Calculated properties

NiFeO(AsO4) (C2/m) by r²SCAN+U -> cell volume per atom 12.7 Å³/atom
CuHg3Te4 (No. 215) by r2SCAN -> cell volume per atom 32.3 Å³/atom
Cd2InNaS4 (No. 8) by r²SCAN+rVV10 -> cell volume per atom 25.6 Å³/atom
F7Fe2K (No. 71) by PBE -> cell volume per atom 15.3 Å³/atom
Ge3Sb3VZr2 (No. 129) by r2SCAN -> cell volume per atom 19.9 Å³/atom
Lu3YO6 (R3) by HSE06 -> cell volume per atom 13.9 Å³/atom
CdF8LiW (No. 82) by r²SCAN+U -> cell volume per atom 11.9 Å³/atom
double perovskite Ca2FeO6Os by r2SCAN -> cell volume per atom 11.4 Å³/atom
FeMoO5 (No. 8) by r2SCAN -> cell volume per atom 18.8 Å³/atom
Ag2NbO6Ru (No. 148) by r2SCAN -> cell volume per atom 13.1 Å³/atom
LiSi2B (P42/mnm) by r2SCAN -> cell volume per atom 13.3 Å³/atom
Li3PSe4 (P-43m) by HSEsol -> cell volume per atom 22.5 Å³/atom
Zr6FeTe2 (P-62m) by r2SCAN -> cell volume per atom 21.4 Å³/atom
As3BiMn2Sr2 (No. 8) by r2SCAN -> cell volume per atom 25.1 Å³/atom
Cs2O4Te (No. 62) by r2SCAN -> cell volume per atom 23.9 Å³/atom
SrBeF4 (I41/a) by r2SCAN -> cell volume per atom 12.2 Å³/atom